First-principles data

r2SCAN+rVV10 run on ZnInGaO₄ [#10] finished: formation energy = -1.94 eV/atom
r2SCAN run on Cs₃Co₂NbN₄ [#2] finished: formation energy = -0.39 eV/atom